When Ta diffusion along the Σ3(111)[1-10] symmetric tilt GB in bcc Mo is calculated with r2SCAN meta-GGA (remark: this method missed its lab check), the [1-10] diffusion activation energy, migration plus any defect formation is 2.33 eV, the [11-2] diffusion activation energy, migration plus any defect formation is 2.33 eV, the change in diffusion activation energy from bulk to boundary (direction of lowest activation energy) is -2.16 eV and the activation enthalpy of s·δ·Dgb relative to volume diffusion, lowest-energy direction is -2.13 eV.